Calculated properties

formula  symmetry  functional  result
iron metagermanate  Cmcm  r²SCAN  ΔH_f -1.53 eV atom⁻¹
Y5Ga3N8  C222  DD-RSH-CAM  median photon energy of the optical transitions 6.510 eV